Simulation summary

compound, symmetry, system, functional, ε(-1/0) − Ev [eV], Ec − ε(-1/0) [eV]
Mg₂SrSb₂, P3̄m1, lithium substitutional on strontium (Li_Sr), DD-RSH-CAM, 0.04, 1.58